First-principles data

[r2SCAN] a-InGaZnO4 cooled at a rate of 270 × 10¹² K/s, O atom (neighbours Ga at 1.79 Å (which has 4 O), Ga at 1.82 Å (4 O), In at 2.55 Å (4 O); 2.3 Å from the defect) at an O vacancy (charge 0; the missing O was bonded to 2 In and 1 Ga; nearest metals In at 1.0 Å, In at 2.2 Å, Ga at 2.9 Å, Ga at 3.4 Å and Zn at 3.7 Å) (remark: not checked against measurements; a learned potential made the glass; the structure isn't a minimum in HSE06; with the core hole its sign may differ): O 1s binding energy shift without final-state effects, relative to the O average in the defect-free film = -0.24 eV, defect-induced initial-state shift in the O 1s binding energy of the same atom = -1.15 eV